DFT results

Compound & Functional & Remark & Valence band offset E$_{v}$(film) − E$_{v}$(substrate) [eV] & Conduction band offset E$_{c}$(film) − E$_{c}$(substrate) [eV] \\
\hline
P-3m1 La2O2S(0001) on Fm-3m CaSe(100) & r2SCAN+rVV10 with HSE06 band edges & - & -1.24 & 0.00114 \\
orthorhombic Pb$_{3}$O$_{4}$(110)/hexagonal Sc$_{2}$O$_{2}$S(0001) & r2SCAN+rVV10 with HSE06 band edges & - & -0.191 & -1.69 \\
tetragonal PrOCl(001)/orthorhombic Ta$_{3}$N$_{5}$(001) & r2SCAN+rVV10 with HSE06 band edges & 4f levels left out & -3.16 & 0.498 \\
fergusonite PrNbO$_{4}$(010)/tetragonal Ga$_{2}$AsP(100) [zincblende (110)] & r2SCAN+rVV10 with HSE06 band edges & 4f levels left out & -3.70 & -0.226 \\